NiCu4Al (P-6, hexagonal) / r²SCAN / volume: 11.6 Å³ per atom
RuAsP (P21/c), (11-1) surface / r²SCAN / surface energy: 1.76 J/m²
CsAg2VSe4 (Ama2) / r²SCAN+rVV10 / bulk modulus: 19 GPa
HfTaSi (Pnma, orthorhombic), (101) surface plane / r²SCAN / surface energy: 2.41 J/m²
Sm2MgHfO6 (P21/c, monoclinic) / HSE06 (remark: 4f levels left out) / calculated band gap: 6.23 eV
3C-silicon carbide / r²SCAN+rVV10 / calculated band gap: 1.69 eV [experiment: band gap = 2.3 eV (β (cubic, 3C))]
RhBi2 (P21/c, monoclinic) / r²SCAN / density: 11.63 g/cm³ / energy above competing phases: -39 meV/atom / cohesive energy: 3.56 eV/atom / states at Fermi level: 0.17 per eV per atom [experiment: density = 12.06 g/cm³ (α, powder, 293 K, annealed at 250 C, immersion in CCl4)]
SrNd2Co2ThO8 (P4/mmm) / HSE06 / energy of formation: -2.88 eV per atom
Ga4SbAs3 (P-43m, cubic) / r²SCAN+rVV10 / volume: 23.9 Å³ per atom
Pt2Bi (P63/mmc, hexagonal) / r²SCAN+rVV10 / density: 17.64 g/cm³ / energy above competing phases: 241 meV/atom / cohesive energy: 4.87 eV/atom / states at Fermi level: 0.44 per eV per atom
PaO(BO3) (C2/m, monoclinic) / r²SCAN+rVV10 / calculated band gap: 2.80 eV
Ti7O13 (C2/m, monoclinic) / r²SCAN / net moment: 0.00 μB per atom
Sc2CO (I41/amd, tetragonal), (100) surface plane / r²SCAN (remark: on (100), N next to Sc, H to C) / energy of NH3's fragments side by side in r2SCAN: -1.17 eV
TiTa11WSi3B14 (Pmmn, orthorhombic) / PBEsol / net moment: 0.00 μB per atom
AcWN3 (R3m), (11-20) surface / r²SCAN (remark: may be polar) / surface energy: 2.43 J/m²
LiGeSi3As4 (C2/m, monoclinic) / r²SCAN+rVV10 / shear modulus: 19 GPa / Young's modulus: 48 GPa